Simulation summary

Within rev-vdW-DF2, a Be$_{4}$B(100) slab in P4/nmm, tetragonal (10.0 Å film) (remark: doubtful: it includes the strain energy of another functional's geometry) is found to have a γ$_{surf}$ of 2.25 J m-2.
Within EAM (force field), a PtTa$_{8}$(100) slab in I4/mmm, tetragonal (14.4 Å film) is found to have a γ$_{surf}$ of 2.48 J m-2.
Within PBEsol, a ZnIr$_{3}$(11$\bar{2}$0) slab in P$\bar{6}$m2, hexagonal (8.2 Å film) is found to have a γ$_{surf}$ of 2.80 J m-2.
Within PBEsol, a Cu$_{5}$Pd$_{4}$(001) slab in Immm, orthorhombic (10.6 Å film) is found to have a γ$_{surf}$ of 1.91 J m-2.
Within PET-MAD-S 1.6 (machine-learned potential), a TaHfSi(100) slab in P4/nmm, tetragonal (11.3 Å film) is found to have a γ$_{surf}$ of 2.51 J m-2.
Within optB88-vdW, a SnCdK$_{2}$S$_{4}$(001) slab in I$\bar{4}$2m, tetragonal (16.8 Å film) (remark: doubtful: it includes the strain energy of another functional's geometry) is found to have a γ$_{surf}$ of 0.89 J m-2.
Within r2SCAN, the (100) surface of CoPt4Cu5 in P-1 (8.5 Å film) is found to have a γ$_{surf}$ of 1.98 J m-2.
a CuGe$_{2}$As$_{3}$(010) slab in Imm2, orthorhombic (17.7 Å film) was studied in PBEsol, where its γ$_{surf}$ equals 0.72 J m-2.
Within r2SCAN, a ZnMnCr$_{2}$F$_{8}$(100) slab in C2/m, monoclinic (6.8 Å film) (remark: not the ground state) is found to have a γ$_{surf}$ of 0.63 J m-2.
The (110) surface of Ba8Pt3Pd2 in C2/m (7.6 Å film) was studied in HSE06 (remark: doubtful: it includes the strain energy of another functional's geometry), where its γ$_{surf}$ equals 0.40 J m-2.
Within PET-OMat-S (machine-learned potential), a zircon-type VYbO$_{4}$(100) slab (7.0 Å film) is found to have a γ$_{surf}$ of 0.52 J m-2.
The (001) surface of MgZnGa in C2/m (14.8 Å film) was studied in HSE06 (remark: doubtful: it includes the strain energy of another functional's geometry), where its γ$_{surf}$ equals 0.68 J m-2.